Computed values

At the DFT-PBEsol level, LaAg2 [P6/mmm] (in the LaCu2 lattice) shows a nearest-neighbor distance averaged over all atoms of 2.685 angstrom and an average distance from the Ag site to its 3 nearest neighbors of 2.475 angstrom.
At the DFT-PBE level, TaMo [Cmmm] (in the WMo lattice) shows a nearest-neighbor distance averaged over all atoms of 2.749 angstrom and an average distance from the Ta site to its 8 nearest neighbors of 2.749 angstrom.
At the DFT-r2SCAN level, ordered Hf0.5Ti0.5O2 [P21] (under uniaxial strain of +3% in the [001] direction, other dimensions fixed) shows a nearest-neighbor distance averaged over all atoms of 1.986 angstrom, a min. O–1NN distance of 1.871 angstrom and a maximum distance from O to its first-shell neighbors of 2.276 angstrom.
According to DFT-r2SCAN, SnO2 [P6222] (in the TiO2 lattice) has a nearest-neighbor distance averaged over all atoms of 1.895 angstrom and an average distance from the Sn site to its 4 nearest neighbors of 1.895 angstrom.